Simulation summary

Q: What does PET-OMat-S (machine-learned potential) give for Heusler MnNi2Sb?
A: The VRH shear modulus G is 24.15 GPa, the E_VRH is 68.22 GPa, the elastic constant C11 is 133.8 GPa, the elastic constant C12 is 128.2 GPa, the elastic constant C44 is 67.62 GPa and the νH is 0.413.

Q: What does HSEsol give for CaMgO2 (space group Pmmn)?
A: The electron band mass is 0.37 mₑ.

Q: What does LDA give for tetragonal ordered MnAl0.5Ga0.5 (space group No. 123)?
A: The magnetic moment is 1.09 μ_B/atom.

Q: What does PBEsol give for monoclinic Ga2 Hf1 Mg1 N4 (space group No. 10)?
A: The harmonic mean of the directional hole effective masses is 0.672 mₑ and the optical transition energy (median) is 6.147 eV.